{"compound": "wurtzite AlN alloyed with Yb at 16.7% of the cation sites", "system": "fully relaxed Al40Yb8N48 supercell, one special quasi-random structure", "method": "r2SCAN meta-GGA", "remark": "the same calculation in r2SCAN+rVV10 missed its lab check", "basal-plane high-frequency permittivity ε_∞,11, 3 ∥ c": 4.61, "ε_∞ parallel to c": 4.78}
{"compound": "Co", "space_group": "P63/mmc", "system": "cleavage through a sheet of Ga on Co sites in the (0001) plane, 4.78 Ga per nm² or 1 per 4 primitive cells of the plane, neutral cell, cut between atomic planes 1.98 Å apart", "method": "DFT (PBEsol)", "remark": "not checked against measurements", "change in rigid work of separation per Ga atom relative to the pure crystal [eV]": -0.82, "σ_max of the rigid traction–separation curve [GPa]": 32.6, "relative change in maximum cleavage stress compared with the pristine crystal [%]": -10.1}